TiNb15 (Pm-3m) was studied in GGA-PBEsol, where its softest optical mode frequency at q = 0 (negative if unstable) equals 103.4 cm-1.
intermetallic URuIn5 (P4/mmm) was studied in GGA-PBEsol (remark: not the ground state), where its transverse acoustic velocity vT in polycrystalline form equals 2.254 km/s and its Debye temperature ΘD from the average sound velocity equals 265.6 K.
intermetallic Y3Ni4Zn2 (C2/m) was studied in HSE06, where its calculated band gap equals 0.00 eV.
MoTa2Te3S3 (Cm) was studied in r2SCAN+D3(BJ), where its average Mo-site bond length (10 nearest neighbors) equals 2.843 Å.
intermetallic Mn2Ta5 (I4/mmm) was studied in r²SCAN, where its calculated band gap equals 0.00 eV.
Within HSE06, K3SeO4F (I4/mcm) is found to have a calculated Eg^dir of 6.257 eV.
Within GGA-PBEsol, Cs2BaCdAs2 (C2) (remark: doubtful) is found to have a direction-averaged hole mass mh (harmonic mean) of 2.887 m0.
Within r2SCAN+rVV10, ordered La2Ni3AuSi0.5Ge3.5 (I-42m) is found to have an electronic DOS in a window of about ±0.4 eV centered on the Fermi energy of 0.522 states/eV per atom.
Within r²SCAN, intermetallic IrPt (I41/amd) is found to have a cell volume per atom of 14.8 A^3/atom.
Ni4La2GeSb3 (P-4m2) was studied in GGA-PBEsol, where its cell volume per atom equals 18.9 A^3/atom.
TeAsBr (P3m1) was studied in r2SCAN+rVV10, where its direction-averaged hole mass mh (harmonic mean) equals 0.683 m0 and its total-energy difference E − E_C2/m equals -21.39 meV per atom.
Within rev-vdW-DF2, Nb2TaS3Se3 (P3m1) is found to have an electronic DOS in a window of about ±0.2 eV centered on the Fermi energy of 0.593 states/eV per atom.
Within PET-OMat-S (machine-learned potential), InGa2Al3N6 (P3m1) is found to have a shear modulus (VRH average) of 103.1 GPa, an E_VRH of 256.9 GPa, an elastic stiffness constant C11 of 315.0 GPa, an elastic stiffness constant C12 of 106.5 GPa, an elastic stiffness constant C13 of 80.23 GPa and an elastic stiffness constant C33 of 353.8 GPa.
Within LDA, intermetallic MoNi5Al4 (P4/mmm) is found to have an electronic DOS in a window of about ±0.2 eV centered on the Fermi energy of 0.594 states/eV per atom.
Within EAM (force field), TiMo3 (Fm-3m) (+3% biaxial strain in the (111) plane) is found to have an E_strain of 32.70 meV per atom and a ⟨σ∥⟩ (tension positive) of 10.55 GPa.
ordered InAs0.5P0.5 (P4/mmm) (under +2.25% shear between [001] and [110]) was studied in GFN1-xTB (tight binding), where its E_strain equals 0.262 meV per atom and its shear stress τ equals 0.212 GPa.